We ran LDA on SrZn2Pd3 (space group P6/mmm, #191) (remark: doubtful: it includes the strain energy of another functional's geometry) and found that its ΔH_mix relative to SrZn5 (P6/mmm) and SrPd5 (P6/mmm) is -355.7 meV per atom.